r2SCAN ΔSCF on r2SCAN+rVV10 geometries run on bare Co(0001) slab, surface Co atom (bonded to 9 Co, and to N of the adsorbate; 0.2 Å above the adsorbate-free surface's top heavy atom) beside intact adsorbed 1,2,4-triazole, adsorbed at an areal density of 1.19/nm² (remark: its lab check passed, but had no case like this; its calibration, in a metal, may not carry over; about the mean of a spin-split line) finished: Co 2p3/2 core-level binding energy relative to E_F (calibrated against one experimental peak) = 778.36 eV